{"formula": "GaB2N3", "sg": "Amm2", "xc": "HSE06", "remark": "doubtful: it includes the strain energy of another functional's geometry", "ΔH_mix relative to BN (P-6m2) and GaN (P-6m2) [meV/atom]": 101.7}
{"formula": "hexagonal Ga5BN6", "sg": "No. 189", "xc": "RPA@r2SCAN", "remark": "doubtful: the cell and its end members may not have kept one structure", "ΔH_mix relative to BN (P-6m2) and GaN (P-6m2) [meV/atom]": 135.8}